Simulation summary

Crystal; Symmetry; Theory; Result
tetragonal SrHI; P4/nmm; r2SCAN+rVV10; "abs(C_Q) for H 0.0036 MHz; position of the highest-frequency peak in the hydrogen NQR spectrum 0.0027 MHz; principal component of the electric field gradient at the iodine site -2.45 ×10²¹ V/m²; (V_xx − V_yy)/V_zz at the I site 0.00; abs(C_Q) for I 40.8 MHz; position of the highest-frequency peak in the iodine NQR spectrum 12.2 MHz"
orthorhombic Rh5GeB2; Immm; r²SCAN; "abs(C_Q) for B 0.164 MHz; position of the highest-frequency peak in the boron NQR spectrum 0.083 MHz"
tetragonal Ca2NiN2; I4/mmm; r²SCAN; "abs(C_Q) for Ni 10.0 MHz; position of the highest-frequency peak in the nickel NQR spectrum 5.01 MHz; principal component of the electric field gradient at the nitrogen site -2.28 ×10²¹ V/m²; (V_xx − V_yy)/V_zz at the N site 0.04; abs(C_Q) for N 1.13 MHz; position of the highest-frequency peak in the nitrogen NQR spectrum 0.857 MHz"
SrMg2Cu2Sn2; R-3m; r²SCAN; "abs(C_Q) for Mg 2.76 MHz; position of the highest-frequency peak in the magnesium NQR spectrum 0.827 MHz; principal component of the electric field gradient at the copper site 3.46 ×10²¹ V/m²; (V_xx − V_yy)/V_zz at the Cu site 0.00; abs(C_Q) for Cu 18.4 MHz; position of the highest-frequency peak in the copper NQR spectrum 9.19 MHz"
C12H10Cl2N2S2; P21/c; r2SCAN+rVV10; "abs(C_Q) for S 28.6 MHz; position of the highest-frequency peak in the sulfur NQR spectrum 15.3 MHz; principal component of the electric field gradient at the chlorine site 36.5 ×10²¹ V/m²; (V_xx − V_yy)/V_zz at the Cl site 0.08; abs(C_Q) for Cl 72.1 MHz; position of the highest-frequency peak in the chlorine NQR spectrum 36.1 MHz"
SrGaSnH; P3m1; r²SCAN; "abs(C_Q) for Ga 15.2 MHz; position of the highest-frequency peak in the gallium NQR spectrum 7.60 MHz; principal component of the electric field gradient at the tin site -12.9 ×10²¹ V/m²; (V_xx − V_yy)/V_zz at the Sn site 0.00; principal component of the electric field gradient at the hydrogen site 0.44 ×10²¹ V/m²; (V_xx − V_yy)/V_zz at the H site 0.00"
orthorhombic BiCuNiSe3; P212121; r²SCAN; "abs(C_Q) for Cu 13.9 MHz; position of the highest-frequency peak in the copper NQR spectrum 6.97 MHz; principal component of the electric field gradient at the nickel site -7.34 ×10²¹ V/m²; (V_xx − V_yy)/V_zz at the Ni site 0.31; abs(C_Q) for Ni 28.8 MHz; position of the highest-frequency peak in the nickel NQR spectrum 14.6 MHz"
CaAl2S4; Cccm; r²SCAN; "abs(C_Q) for Al 4.93 MHz; position of the highest-frequency peak in the aluminum NQR spectrum 1.45 MHz"
monoclinic Bi5TiNbWO15; C2; r²SCAN; "abs(C_Q) for Nb 39.1 MHz; position of the highest-frequency peak in the niobium NQR spectrum 6.46 MHz"
rhombohedral LaCr6S8; R-3; r²SCAN; "abs(C_Q) for Cr 8.82 MHz; position of the highest-frequency peak in the chromium NQR spectrum 4.45 MHz"
orthorhombic ScMgCu10; Pmmm; r²SCAN; "abs(C_Q) for Mg 7.98 MHz; position of the highest-frequency peak in the magnesium NQR spectrum 2.39 MHz"
orthorhombic CaMgIn4; Immm; r²SCAN; "abs(C_Q) for Mg 4.94 MHz; position of the highest-frequency peak in the magnesium NQR spectrum 1.34 MHz; principal component of the electric field gradient at the indium site 4.77 ×10²¹ V/m²; (V_xx − V_yy)/V_zz at the In site 0.26; abs(C_Q) for In 89.0 MHz; position of the highest-frequency peak in the indium NQR spectrum 14.8 MHz"